DFT results

half-Heusler HfNiSn in F-43m, (111) surface, no spin / r2SCAN / γ_surf: 1.96 J/m²
Y₃ZrO in P4/mmm, (100) slab / r²SCAN+rVV10 / γ_surf: 1.26 J/m²